Simulation summary

We ran r2SCAN+SOC on a neutral Mg-on-Pt antisite in tetragonal SrMg₂PtIn (I4mm, no. 107) (25-atom cell, from the pure elements) (remark: doubtful: it includes the strain energy of another functional's geometry) and found that its formation energy is 2.33 eV.
When PdAu5Cu4 (Cmmm) is calculated with SevenNet-0 (machine-learned potential), the shear modulus (Hill average) is 24.02 GPa, the Young's modulus (Hill average) is 68.28 GPa, the highest zone-centre vibration of the computed cell is 181.5 cm⁻¹, the Poisson's ratio (Hill average) is 0.421, the longitudinal speed of sound in a polycrystal is 3.485 km/s and the transverse speed of sound in a polycrystal is 1.285 km/s.